Computed values

r2SCAN+rVV10 gives C10H6O6 (C2/c) (at 6 GPa) an orientationally averaged effective hole mass (harmonic average) of 1.431 m_e.
PET-OMat-S (machine-learned potential) predicts that ILiNi2O6 (R3, No. 146) (remark: without LO-TO splitting) has a maximum zone-center phonon frequency (no LO-TO splitting) of 652 1/cm.